First-principles data

As2CsO8Ta (C2/m) | TASK | E_onset (α = 10 μm⁻¹): 5.206 eV | reflectivity at 589 nm: 6.752 % | 589 nm refractive index: 1.702 | extinction coefficient at 589 nm: 0.000 | 193 nm refractive index: 1.886 | extinction coefficient at 193 nm: 0.567